First-principles data

Calculations on a near-interface Si dangling bond backed by three C, SiO2 on 4H-SiC(1-100) (Δz = 0.4 Å into 4H-SiC from interface 2) with hybrid DFT (HSE06) (remark: one site in one model; a nearby site is lower; a lower state of another sort isn't counted; this method failed its lab check; includes rebonding) yield a Franck–Condon level for 0 → +1 above the valence band top of 4H-SiC of 0.59 eV, an energy gained by relaxing the defect in charge state +1 from the geometry of charge state 0 of 1.82 eV and a mass-weighted displacement ΔQ between charge states +1 and 0 of 5.9 amu^½ Å.
With ωB97M-V//ωB97X-D3(BJ), we obtain for gaseous GaMe2(NCMe) (name: (acetonitrile)dimethylgallium) (remark: not checked against measurements) an AEA (anion consists of loosely bound fragments) of 1.09 eV.